DFT results

Q: What does PBEsol give for trigonal ZrSiC2 (P3m1) (under 2.5 GPa pressure) (remark: without LO-TO splitting)?
A: The highest phonon wavenumber at q = 0 (without LO–TO splitting) is 778 cm-1.

Task: estimate the PET-OMat-S (machine-learned potential) result for tetragonal RbNaTl2Si2 (P4mm) (remark: without LO-TO splitting).
Answer: highest phonon wavenumber at q = 0 (without LO–TO splitting) 197 cm-1

Task: estimate the PBEsol result for tetragonal Hg4SeTe3 (I-42m) (remark: without LO-TO splitting).
Answer: highest phonon wavenumber at q = 0 (without LO–TO splitting) 157 cm-1

Task: estimate the r2SCAN result for tetragonal Cs2MgH4 (I4/mmm) (+1.6% strain along [100], no Poisson relaxation) (remark: without LO-TO splitting).
Answer: highest phonon wavenumber at q = 0 (without LO–TO splitting) 1051 cm-1

Task: estimate the r2SCAN result for orthorhombic LuMoN3 (Cmcm) (remark: without LO-TO splitting).
Answer: highest phonon wavenumber at q = 0 (without LO–TO splitting) 936 cm-1

Q: What does PBEsol give for monoclinic LuIn2Te2S2 (Cm) (remark: without LO-TO splitting)?
A: The highest phonon wavenumber at q = 0 (without LO–TO splitting) is 237 cm-1.

Q: What does PBEsol give for Cs3K2AuSb2 (R-3m) (remark: without LO-TO splitting)?
A: The highest phonon wavenumber at q = 0 (without LO–TO splitting) is 164 cm-1.

Task: estimate the PET-OMAD-S (machine-learned potential) result for tetragonal Sc7InN8 (P4/mmm) (remark: without LO-TO splitting).
Answer: highest phonon wavenumber at q = 0 (without LO–TO splitting) 621 cm-1

Task: estimate the AM05 result for cubic BaSr3Pd (Pm-3m) (remark: without LO-TO splitting).
Answer: highest phonon wavenumber at q = 0 (without LO–TO splitting) 146 cm-1

Task: estimate the PET-OMat-S (machine-learned potential) result for tetragonal Pd5Sn7 (I4mm) (-4.5% strain along [100], no Poisson relaxation) (remark: without LO-TO splitting).
Answer: highest phonon wavenumber at q = 0 (without LO–TO splitting) 209 cm-1

Task: estimate the PBEsol result for Ag2LiGaF6 (Fm-3m) (on the lattice of K2LiGaF6) (remark: without LO-TO splitting).
Answer: highest phonon wavenumber at q = 0 (without LO–TO splitting) 517 cm-1

Task: estimate the r2SCAN result for rhombohedral InGaZnO4 (indium gallium zinc oxide) (R3m) (under 5 GPa pressure) (remark: without LO-TO splitting).
Answer: highest phonon wavenumber at q = 0 (without LO–TO splitting) 674 cm-1

Task: estimate the PET-OMat-S (machine-learned potential) result for Ti2Nb4CN5 (P3m1) (remark: without LO-TO splitting).
Answer: highest phonon wavenumber at q = 0 (without LO–TO splitting) 649 cm-1

Task: estimate the PET-OMAD-S+D3(BJ) (machine-learned potential) result for orthorhombic BaSBr (Immm) (remark: without LO-TO splitting).
Answer: highest phonon wavenumber at q = 0 (without LO–TO splitting) 480 cm-1

Q: What does PBEsol give for ZrW2Mo5 (I4/mmm) (remark: without LO-TO splitting)?
A: The highest phonon wavenumber at q = 0 (without LO–TO splitting) is 268 cm-1.

Task: estimate the PBEsol result for trigonal BaCa2Br6 (P-31m) (+2.4% strain along [0001], no Poisson relaxation) (remark: without LO-TO splitting).
Answer: highest phonon wavenumber at q = 0 (without LO–TO splitting) 207 cm-1